| Compound | Symmetry | Case | Theory | Remark | ²⁷Al Fermi contact coupling A_iso [MHz] | ²⁷Al anisotropic hyperfine constant b (A∥ = a + 2b) [MHz] |
|---|---|---|---|---|---|---|
| alpha-Al₂O₃ | R3̄c | Mg_Al, charge 0, spin 1/2, about C1 symmetry, nucleus: Al with 6 O at 1.83 to 2.05 Å, 2.05 Å from the atom with the most spin | HSE | the isotropic part lacks core polarization | -9.02 | 0.83 |
| wurtzite AlN | P63mc | Si on N's site, charge 0, spin 1/2, about C1 symmetry, nucleus: Al with 3 N at 1.85 to 1.89 Å and 1 Si at 2.26 Å, 2.26 Å from the atom with the most spin | PBEsol on HSE06 geometries | the isotropic part lacks core polarization | 77.4 | 14.5 |
| Si | - | Va_Si-Al_Si associate, charge -2, spin 1/2, about C2h symmetry, nucleus: Al with 6 Si at 2.70 to 2.74 Å, part of the defect, 2.73 Å from the atom with the most spin | DD-PBE0 on HSE06 geometries | the isotropic part lacks core polarization | -44.7 | 0.75 |
| α-quartz SiO₂ | P3₂21 | As_Si-Al_Si associate, charge -1, spin 1/2, about C1 symmetry, nucleus: Al with 4 O at 1.72 to 1.75 Å, part of the defect, 3.15 Å from the atom with the most spin | r²SCAN on HSE06 geometries | this charge is never the stable one; the isotropic part lacks core polarization | -1.99 | -0.27 |
| InGaZnO4 | P2/m | Al on Ga's site next to interstitial F, Ga and Zn ordered in rows, charge 0, spin 1/2, about C1 symmetry, nucleus: Al with 1 F at 1.78 Å and 5 O at 1.83 to 2.07 Å, part of the defect, 2.07 Å from the atom with the most spin | DD-PBE0 on HSE06 geometries | the isotropic part lacks core polarization | -10.1 | 1.23 |